LaLuCu2O6 [#155]
functional: BEEF-vdW
ΔE_f: -1.98 eV atom⁻¹

Pb2CN2Cl2 [#12]
functional: r2SCAN
ΔE_f: -0.64 eV atom⁻¹

Ni3Ag6InSb [Cm]
functional: r2SCAN
remark: doubtful: it includes the strain energy of another functional's geometry
ΔE_f: 0.15 eV atom⁻¹

TiMnRuSn [#216]
functional: r2SCAN
remark: doubtful: it includes the strain energy of another functional's geometry
ΔE_f: -0.27 eV atom⁻¹

Ta4Nb5Rh [#123]
functional: HSE06
remark: doubtful: it includes the strain energy of another functional's geometry
ΔE_f: -0.12 eV atom⁻¹

TaWS2Se2 [#8]
functional: HSE06+D3(BJ)
remark: doubtful: it includes the strain energy of another functional's geometry
ΔE_f: -0.93 eV atom⁻¹

TiFePt2 [#139]
functional: LDA
remark: doubtful: it includes the strain energy of another functional's geometry
ΔE_f: -0.67 eV atom⁻¹

Co5Ni4Ag3 [#8]
functional: r2SCAN
remark: doubtful: it relaxed to a cell whose proportions differ from the given one's by over 8%
ΔE_f: 0.22 eV atom⁻¹

CdHgZn2TeSe3 [Pm]
functional: GAM
ΔE_f: -0.33 eV atom⁻¹

CoAuSn2 [#164]
functional: r²SCAN-L
remark: doubtful: it includes the strain energy of another functional's geometry
ΔE_f: -0.05 eV atom⁻¹

Zr2V2Cu3AgGa8 [#42]
functional: r²SCAN+D3(BJ)-ATM
remark: doubtful: it includes the strain energy of another functional's geometry
ΔE_f: -0.19 eV atom⁻¹

MgZn5STe3Se2 [#6]
functional: WC
remark: doubtful: it includes the strain energy of another functional's geometry
ΔE_f: -0.60 eV atom⁻¹

WMo [#67]
functional: PBEsol
ΔE_f: 0.00 eV atom⁻¹

Co3IrGa4 [#47]
functional: r2SCAN
ΔE_f: -0.24 eV atom⁻¹

orthorhombic lanthanum indate
functional: MACE-MPA-0 (machine-learned potential)
ΔE_f: -2.68 eV atom⁻¹

In3Ga3SeTe5 [#8], 2D form, layer number N = 1
functional: LDA
remark: doubtful: it includes the strain energy of another functional's geometry
ΔE_f: -0.27 eV atom⁻¹